DFT results

We ran r2SCAN+rVV10 on Zn(Ge) in cristobalite-like GeSe2 (I-42d, no. 122) and found that its distance from the Zn atom to its nearest neighbour, Se (charge 0) is 2.30 Å, its displacement of the Zn atom from the lattice site (charge 0) is 1.10 Å, its distance from the Zn atom to its nearest neighbour, Se (charge -2) is 2.43 Å and its displacement of the Zn atom from the lattice site (charge -2) is 0.01 Å.